r²SCAN predicts that Al1 Rh4 Zn2 Zr1 (P4/mmm) has a resistivity times mean free path along worst axis of 21.1 ×10⁻¹⁶ Ω m².